Calculated properties

At the Tersoff (force field) level, GeSi5 [Cm] (+1.2% biaxial strain in the (001) plane) shows an energy relative to the unstrained cell of 3.018 meV/atom and a mean in-plane stress, positive in tension of 1.780 GPa.